Calculated properties

Mg$_2$Zn$_3$SSe$_4$ [R3m, rhombohedral] by r2SCAN -> hole mass (harmonic mean over directions) 0.436 m_e
HfNiGe (hafnium nickel germanide) [F$\bar{4}$3m, cubic] by vdW-DF3-opt2 -> hole mass (harmonic mean over directions) 0.504 m_e
In$_6$Ga$_2$TeSe$_7$ [Cm, monoclinic] by TM -> hole mass (harmonic mean over directions) 0.252 m_e
CdZn$_2$SeTe$_2$ [I$\bar{4}$m2, tetragonal] by PBEsol+D3 -> hole mass (harmonic mean over directions) 0.181 m_e
Ge$_2$ZrF$_8$ [C2/m, monoclinic], freestanding sheet, number of layers: 1 by HISS (remark: doubtful) -> hole mass (harmonic mean over directions) 1.823 m_e
Cs2KCrBr6 [Fm-3m] by PBEsol -> hole mass (harmonic mean over directions) 4.372 m_e, shear modulus (Hill average) 7.56 GPa, Young's modulus (Hill average) 19.79 GPa, elastic constant C11 40.21 GPa, elastic constant C12 5.77 GPa, elastic constant C44 4.03 GPa
Ga$_2$Te$_2$S$_3$ [C2/m, monoclinic] by BEEF-vdW (remark: doubtful) -> hole mass (harmonic mean over directions) 0.244 m_e
Li2Ga2Se3S [C2] by r2SCAN -> hole mass (harmonic mean over directions) 0.532 m_e, median energy of the optical transitions 6.279 eV, energy of mixing from LiGaS2 and LiGaSe2 in the I-42d structure 3.164 meV/atom
Ge$_2$SeTe [Pmc2$_1$, orthorhombic] by MS1 -> hole mass (harmonic mean over directions) 0.485 m_e
In2SiS3 [P-1] by rVV10 -> hole mass (harmonic mean over directions) 0.553 m_e, shear modulus (Hill average) 7.19 GPa, Young's modulus (Hill average) 19.24 GPa, Poisson's ratio (Hill average) 0.338
FrRb$_2$Br$_3$ (francium rubidium bromide) [P$\bar{3}$m1, trigonal] by PBEsol -> hole mass (harmonic mean over directions) 1.490 m_e, shear modulus (Hill average) 6.28 GPa, Young's modulus (Hill average) 16.25 GPa, elastic constant C11 20.89 GPa, elastic constant C12 7.38 GPa
LaAuS$_2$ (lanthanum gold sulfide) [C2/m, monoclinic] by r2SCAN+D3(BJ) (remark: doubtful) -> hole mass (harmonic mean over directions) 0.966 m_e
Rb$_2$CdZn$_2$S$_4$ (rubidium cadmium zinc sulfide) [C2/m, monoclinic] by r2SCAN+D4 (remark: doubtful) -> hole mass (harmonic mean over directions) 0.973 m_e
Mg$_2$Sn$_2$GeO$_8$ [C2, monoclinic] by r2SCAN (remark: doubtful) -> hole mass (harmonic mean over directions) 2.667 m_e
CsNa$_2$F$_3$ (cesium sodium fluoride) [Immm, orthorhombic] by r2SCAN+SOC -> hole mass (harmonic mean over directions) 2.135 m_e
Be3HgTe2S2 [Cmm2] by HSE06 -> hole mass (harmonic mean over directions) 0.275 m_e, shear modulus (Hill average) 34.33 GPa, Young's modulus (Hill average) 87.75 GPa, energy of mixing from Be3HgTe4 and Be3HgS4 in the P-43m structure 79.44 meV/atom, Poisson's ratio (Hill average) 0.278, longitudinal speed of sound in a polycrystal 4.535 km/s
PbAt$_2$ [P6$_3$mc, hexagonal], freestanding sheet, 2-layer slab by rVV10 -> hole mass (harmonic mean over directions) 0.901 m_e
MgZnS2 [Cm] by r2SCAN -> hole mass (harmonic mean over directions) 0.583 m_e
Ba2SrCaSe4 [P2/m] by r2SCAN-L -> hole mass (harmonic mean over directions) 0.557 m_e
Cr$_2$Ga$_2$Se$_5$S [Cm, monoclinic] by vdW-DF2 -> hole mass (harmonic mean over directions) 0.601 m_e, largest spin moment on one atom 2.967 μB, energy of mixing from CrGaSe3 and CrGaS3 in the Cmc21 structure 5.523 meV/atom
SnC6Si [I-4] by PBEsol -> hole mass (harmonic mean over directions) 0.438 m_e, median energy of the optical transitions 6.562 eV
SiC3N4 [Pm] by vdW-DF3-opt1 -> hole mass (harmonic mean over directions) 0.710 m_e
Cu$_3$AgCd$_2$Si$_2$S$_4$Te$_4$ [C2, monoclinic] by r2SCAN -> hole mass (harmonic mean over directions) 0.524 m_e, energy of mixing from Cu2CdSiS2Te2 and Ag2CdSiS2Te2 in the Fmm2 structure 3.655 meV/atom
Al2SnSe [I-42d] by HSE03 (remark: doubtful) -> hole mass (harmonic mean over directions) 0.491 m_e
Ba$_2$Sc$_2$Au$_2$Te$_3$Se$_3$ [Pm, monoclinic] by r2SCAN -> hole mass (harmonic mean over directions) 0.343 m_e, energy of mixing from BaScAuTe3 and BaScAuSe3 in the P21/m structure 56.00 meV/atom
Ag4Si2SeSTe4 [Cm] by mBEEF -> hole mass (harmonic mean over directions) 0.709 m_e
LaMnSbO$_6$ [P312, trigonal] by r2SCAN -> hole mass (harmonic mean over directions) 2.809 m_e, largest spin moment on one atom 2.648 μB
CdZnGe$_2$O$_6$ [C2/c, monoclinic] by PBEsol (remark: doubtful) -> hole mass (harmonic mean over directions) 2.373 m_e
AuBS$_2$ [P2$_1$, monoclinic] by LDA -> hole mass (harmonic mean over directions) 0.667 m_e
Sn$_4$Ge$_{10}$SiC [P1, triclinic] by MGGAC (remark: doubtful: the gap is so narrow that the bands may be inverted) -> hole mass (harmonic mean over directions) 0.090 m_e
BeZnS2 [Cm] by r2SCAN -> hole mass (harmonic mean over directions) 0.500 m_e
CdInGaGeN4 [I-4] by r2SCAN -> hole mass (harmonic mean over directions) 0.266 m_e, shear modulus (Hill average) 76.20 GPa, Young's modulus (Hill average) 198.0 GPa, energy of mixing from CdIn2GeN4 and CdGa2GeN4 in the I-42m structure -6.595 meV/atom, Poisson's ratio (Hill average) 0.299, longitudinal speed of sound in a polycrystal 6.319 km/s